Simulation summary

- hydroxylated α-Al2O3(0001), with 15.3 bridging OH per nm², C atom (in a molecule with no bond to the surface; bonded to O and 2 C; one of 2 alike) of intact adsorbed 2,2,6,6-tetramethyl-3,5-heptanedione (enol), coverage 0.73 per nm²: r²SCAN ΔSCF on r²SCAN+rVV10 geometries (remark: its lab check passed, but had no case like this; less sure, as electrons probably drifted into a level that the hole pulls down) C 1s core ionization energy (relative to the vacuum level of the surface with no adsorbate, calibrated using one experimental peak) 291.91 eV
- V_C near the SiO2/4H-SiC(1-100) interface, 1.2 Å inside the 4H-SiC as measured from interface 2, site with 4 bonds to Si: r²SCAN (remark: one site in one model; shallow levels aren't counted; the carrier is trapped on other atoms nearby; involves a charge that breaks a bond of the interface's own) favored charge state with the Fermi energy at the 4H-SiC VBM 2 e, stable charge state at the CBM of 4H-SiC -2 e
- amorphous In-Ga-Zn oxide (In:Ga:Zn = 2:1:2), O atom (bonded to 1 In and 3 Zn; 3.99 Å from the defect) at interstitial H (charge +1; as a hydroxyl; nearest metals Zn at 2.5 Å, In at 2.7 Å, Zn at 2.7 Å, In at 2.8 Å and In at 3.5 Å): r²SCAN (remark: such values missed their lab check; a learned potential made the glass; includes a lasting rearrangement of the glass) ¹⁷O quadrupole coupling constant (C_Q) 2.87 MHz, quadrupolar asymmetry 0.82
- h-BN (space group P63/mmc), C on B's site next to a vacancy of N, at the measured lattice, charge -1, spin 1/2, about C1 symmetry, nucleus: B with 3 N at 1.42 to 1.47 Å, 2.42 Å from the atom with the most spin: HSE (remark: this charge is never the stable one; in a test radical the isotropic part was over 25% off the all-electron value) smallest-magnitude principal value of the ¹¹B hyperfine tensor 0.01 MHz, intermediate-magnitude principal value of A(¹¹B) -2.43 MHz, largest-magnitude principal value of the ¹¹B hyperfine tensor 3.73 MHz, core-polarization contribution to the ¹¹B isotropic hyperfine coupling constant -3.17 MHz
- gaseous IrFCl2, name: dichlorofluoroiridium: binary-encounter-Bethe (BEB) theory on G0W0 levels//ωB97X-D3(BJ) (remark: not checked against measurements) 10 eV total electron ionisation (EI) cross-section 0.00272 Å², 12 eV total electron ionisation (EI) cross-section 0.414 Å², 15 eV total electron ionisation (EI) cross-section 1.80 Å², 20 eV total electron ionisation (EI) cross-section 4.87 Å², 30 eV total electron ionisation (EI) cross-section 9.08 Å², 50 eV total electron ionisation (EI) cross-section 12.6 Å²
- unsupported (111) nanosheet comprising 6 cationic layers of orthorhombic Pca21-HfO2, c-polar, 1×2 cell, 2 OH⁻ on the +P face and 2 H⁺ on the −P face, 1 Si-for-Hf per 90 Å² cell, dopants placed mid-slab: PBEsol on r²SCAN+rVV10 geometries (remark: not checked against measurements; sensitive to the arrangement of H; its sign can depend on which middle layer the dopants took) dopant-induced shift in the vacuum-level step ΔE_vac (P+ surface minus P− surface) -0.10 eV
- monoclinic hafnium oxide (space group No. 14), pair made of lanthanum incorporated on the hafnium sublattice and niobium incorporated on the hafnium sublattice, charge +1, spin 1/2, about C1 symmetry, nucleus: La with 7 O at 2.30 to 2.42 Å, part of the defect, 4.38 Å from the atom with the most spin: PBEsol on HSE06 geometries (remark: the isotropic part lacks core polarization) ¹³⁹La isotropic hyperfine coupling constant 92.3 MHz, b(¹³⁹La) (A∥ = a_iso + 2b) 46.0 MHz
- clean (110) surface of molybdenum, band of the W-F stretch of F bonded to W (one mode per cell) at the reacting site after the step WF4* → WF3* + F* (earlier: WF6 dissociates at its bond to F, then the fragment gives F to the face), cell area 1.1 nm²: r²SCAN+rVV10 (remark: the product may have lower forms) d_avg of the bonds involved in the stretching mode 1.897 angstrom, bond-parallel Cartesian force constant k_∥ between the two bonded atoms 23.0 eV/Å²
- Y,Mo-codoped polar orthorhombic ZrO2 (Pca2₁) with 6.25% Y and 3.12% Mo on the cation sites, unstressed, one Zr29Y2MoO64 SQS, uniform polarization inversion, SA-type oxygen displacement across the cation planes, Pbcm structure on the path: r²SCAN (remark: not checked against measurements) ferroelectric switching barrier 139.3 meV per formula unit, E_reversed − E_initial (dopants fixed in place) 1.9 meV per formula unit, P_s along c (ΔP/2) 68.9 μC/cm²
- uncoated AlN(10-10) substrate, ordered monolayer of the thiol C7H8S (R-SH → RS* + H*, R = benzyl, H* on a surface anion), molecular coverage 2.59 nm⁻², 2 per periodic cell: optB88-vdW on rev-vdW-DF2 geometries (remark: this kind of calculation missed its lab check; such changes were mostly too negative) work function change upon coating (vacuum level shift, no band bending) -0.90 eV
- TiN(001)/a-Ta2O5/TiN(001) stack with 5.2 extra O atoms per nm², added O atom (bonded to 2 Ti at 1.81 to 1.82 Å with an angle of 102°; 1.8 Å into the amorphous Ta2O5 from the electrode's outer plane) at interstitial O (1.8 Å into the amorphous Ta2O5 from the electrode's outer plane) in a stack: LAK ΔSCF on r²SCAN geometries (remark: atoms' shifts narrowly missed their lab check; one small model of the interface; includes a wider rearrangement of the stack; atoms move off their sites; the oxide's binding energies are probably too high) O 1s BE (vs. E_F, calibrated to one measured line) 529.45 eV
- clean rutile TiO2(110), C atom (in C2H6Al; bonded to 3 H and Al; C-Al 1.95 Å) of the adsorbed product of the step AlMe3 → AlMe2* + Me*, adsorbed at an areal density of 0.87/nm²: r²SCAN ΔSCF on r²SCAN+rVV10 geometries (remark: not checked against measurements; the product may have lower forms) C 1s BE shift from the vapor-phase AlMe3 value for C with bonds to 3 H and Al -1.04 eV, initial-state C 1s binding-energy shift vs. C bound to 3 H and Al in gas-phase trimethylaluminum 0.14 eV, relaxation part of the C 1s core-level binding-energy shift relative to C with 3 H and Al neighbors in isolated gas-phase trimethylaluminum -1.18 eV